Computed values

Ti2TcHg (P4/mmm)
functional: DFT-r2SCAN
computed band gap: 0.00 eV

SrLaMnSbO6 (P21)
functional: DFT-HSE06
computed band gap: 3.04 eV